Task: estimate the LDA result for CaPtO3 in Cmcm, orthorhombic.
Answer: effective isotropic shear modulus μ 81.3 GPa, polycrystalline Young's modulus E 213 GPa, Poisson coefficient ν in the isotropic approximation 0.307, elastic stiffness coefficient c11 393 GPa, elastic stiffness coefficient c12 113 GPa and elastic stiffness coefficient c13 82.4 GPa